DFT results

Co2PBi (P-6m2, #187) (on the lattice of Co2PSb) was studied in DFT-LDA, where its average DOS within approximately ±0.2 eV of the Fermi level equals 0.680 states/eV per atom and its mean carrier speed at the Fermi energy equals 4.370 10⁵ m/s.
Within r²SCAN+rVV10, TaPdGe (P4/nmm) is found to have an average DOS within approximately ±0.2 eV of the Fermi level of 0.639 states/eV per atom.
LuCuSn (P63mc, #186) (+1.6% biaxial strain in the (10-10) plane) was studied in r2SCAN meta-GGA, where its average DOS within approximately ±0.2 eV of the Fermi level equals 0.128 states/eV per atom, its strain energy equals 4.761 meV atom⁻¹ and its direction-averaged in-plane stress σip (positive for tension) equals 2.590 GPa.
Within DFT (PBEsol), BVCSn (P3m1, #156) is found to have an average DOS within approximately ±0.2 eV of the Fermi level of 0.572 states/eV per atom and a mean carrier speed at the Fermi energy of 2.478 10⁵ m/s.
PbSnCdSe3 (I4mm, #107) (at 8 GPa) was studied in DFT (PBE), where its average DOS within approximately ±0.2 eV of the Fermi level equals 0.107 states/eV per atom.
AlCd2 (I4/mmm) was studied in DFT (PBE), where its average DOS within approximately ±0.2 eV of the Fermi level equals 0.349 states/eV per atom and its mean carrier speed at the Fermi energy equals 11.76 10⁵ m/s.
B2 RuSc (Pm-3m, #221) was studied in DFT-LDA, where its average DOS within approximately ±0.2 eV of the Fermi level equals 0.852 states/eV per atom and its mean carrier speed at the Fermi energy equals 5.516 10⁵ m/s.
NbWSe3Te (P3m1, #156) (-1% biaxial strain in the (0001) plane) was studied in rev-vdW-DF2, where its average DOS within approximately ±0.2 eV of the Fermi level equals 0.513 states/eV per atom, its strain energy equals 2.740 meV atom⁻¹ and its direction-averaged in-plane stress σip (positive for tension) equals -1.880 GPa.
Within r2SCAN meta-GGA, Ga3Ni2 (P-3m1, #164) (on the lattice of Al3Ni2) is found to have an average DOS within approximately ±0.2 eV of the Fermi level of 0.261 states/eV per atom.
TiAl (C2/m) was studied in DFT (PBE), where its average DOS within approximately ±0.2 eV of the Fermi level equals 0.679 states/eV per atom.
Pt (Fm-3m) was studied in optB88-vdW, where its average DOS within approximately ±0.2 eV of the Fermi level equals 1.917 states/eV per atom, its mean carrier speed at the Fermi energy equals 4.022 10⁵ m/s, its polycrystalline shear modulus in the Voigt-Reuss-Hill approximation equals 49.72 GPa, its VRH-averaged elastic modulus E equals 139.8 GPa, its elastic stiffness constant C11 equals 300.4 GPa and its elastic stiffness constant C12 equals 220.6 GPa. Experimentally, Pt (Fm-3m) has a shear modulus of 64 GPa (approximate, sample dependent), a Young's modulus of 170 GPa (fcc), a C11 of 346.7 GPa (fcc, 298 K) and a C12 of 251 GPa (fcc).
Within DFT-LDA, MoGa4 (Immm, #71) (at 2 GPa) (remark: doubtful) is found to have an average DOS within approximately ±0.2 eV of the Fermi level of 0.251 states/eV per atom.
Within DFT (PBEsol), CoTa2 (Fm-3m, #225) is found to have an average DOS within approximately ±0.2 eV of the Fermi level of 1.167 states/eV per atom, a mean carrier speed at the Fermi energy of 3.321 10⁵ m/s, a spin polarisation of the electronic states near the Fermi level of 12.75 % and a maximum site-projected spin moment of 0.536 μ_B.
Within WC, rock-salt scandium arsenide is found to have an average DOS within approximately ±0.2 eV of the Fermi level of 0.138 states/eV per atom, a direction-averaged Drude plasma frequency of 2.918 eV and a (ρλ)_avg over directions of 41.13 10⁻¹⁶ Ω m².
body-centered cubic tungsten was studied in DFT (PBE), where its average DOS within approximately ±0.2 eV of the Fermi level equals 0.458 states/eV per atom and its mean carrier speed at the Fermi energy equals 8.044 10⁵ m/s.
Within DFT (PBE), PtPd3Si4 (P4mm, #99) is found to have an average DOS within approximately ±0.2 eV of the Fermi level of 0.225 states/eV per atom.
Within DFT (PBE), infinite-layer CaCuO2 (+1.2% biaxial strain in the (001) plane) is found to have an average DOS within approximately ±0.2 eV of the Fermi level of 0.201 states/eV per atom, a mean carrier speed at the Fermi energy of 6.048 10⁵ m/s, a strain energy of 4.542 meV atom⁻¹ and a direction-averaged in-plane stress σip (positive for tension) of 4.912 GPa.
Si4GeCSn2 (Cm, #8) (+1.5% biaxial strain in the (001) plane) was studied in r2SCAN meta-GGA, where its average DOS within approximately ±0.2 eV of the Fermi level equals 0.081 states/eV per atom, its strain energy equals 4.720 meV atom⁻¹ and its direction-averaged in-plane stress σip (positive for tension) equals 2.432 GPa.
Within DFT (PBEsol), TiPdGe (P-62m, #189) is found to have an average DOS within approximately ±0.2 eV of the Fermi level of 0.491 states/eV per atom.
Sr2HfNbO6 (P4/mmm, #123) (at 3 GPa) was studied in DFT (PBEsol), where its average DOS within approximately ±0.2 eV of the Fermi level equals 0.208 states/eV per atom.
ThCo2Sn2 (P4/nmm) (spins alternating (110) planes) was studied in DFT (PBEsol), where its average DOS within approximately ±0.2 eV of the Fermi level equals 0.889 states/eV per atom, its spin polarisation of the electronic states near the Fermi level equals 2.56 %, its maximum site-projected spin moment equals 0.668 μ_B and its relative energy (reference: run with ferromagnetic initial moments) equals 0.00 meV per Co atom.
Within DFT (PBE), In2Cu (Fm-3m, #225) is found to have an average DOS within approximately ±0.2 eV of the Fermi level of 0.353 states/eV per atom and a mean carrier speed at the Fermi energy of 12.45 10⁵ m/s.
Within RPBE, Hf2ZrTiSi4 (Pm, #6) (+0.8% biaxial strain in the (010) plane) is found to have an average DOS within approximately ±0.2 eV of the Fermi level of 0.273 states/eV per atom.
Within WC, Ta3NbC4 (C2/m, #12) (+1.6% uniaxial strain along [010], other dimensions held) is found to have an average DOS within approximately ±0.2 eV of the Fermi level of 0.346 states/eV per atom.
Within LDA (VWN), VMoGeSi3 (Amm2, #38) (at 4.5 GPa) is found to have an average DOS within approximately ±0.2 eV of the Fermi level of 0.364 states/eV per atom.
Within DFT (PBE), Ca2TiNbO6 (P4/mmm, #123) (on the lattice of Sr2TiNbO6) is found to have an average DOS within approximately ±0.2 eV of the Fermi level of 0.219 states/eV per atom.
TaReS4 (P-6m2, #187) was studied in LDA+SOC, where its average DOS within approximately ±0.2 eV of the Fermi level equals 0.742 states/eV per atom.
B2 ZrRu (Pm-3m, #221) (at 10 GPa) was studied in MS2, where its average DOS within approximately ±0.2 eV of the Fermi level equals 0.274 states/eV per atom and its mean carrier speed at the Fermi energy equals 7.451 10⁵ m/s.
Within r2SCAN meta-GGA, CuZnO2 (P4mm, #99) is found to have an average DOS within approximately ±0.2 eV of the Fermi level of 0.205 states/eV per atom and a mean carrier speed at the Fermi energy of 5.735 10⁵ m/s.
Hf3TiN4 (Cmmm, #65) (+1% biaxial strain in the (100) plane) was studied in DFT (PBE), where its average DOS within approximately ±0.2 eV of the Fermi level equals 0.372 states/eV per atom, its strain energy equals 3.418 meV atom⁻¹ and its direction-averaged in-plane stress σip (positive for tension) equals 5.049 GPa.
MgHg2ZnO4 (Pmmm, #47) was studied in DFT-LDA, where its average DOS within approximately ±0.2 eV of the Fermi level equals 0.159 states/eV per atom.
Within r²SCAN+SOC, lithium osmate (R-3c, #167) is found to have an average DOS within approximately ±0.2 eV of the Fermi level of 0.442 states/eV per atom.